Simulation summary

OFR2 gives tetragonal Sr3Mg2Cd2La in I4mm (remark: doubtful: it includes the strain energy of another functional's geometry) an energy of mixing from Sr3Mg4La and Sr3Cd4La in the P4/mmm structure of 11.44 meV/atom.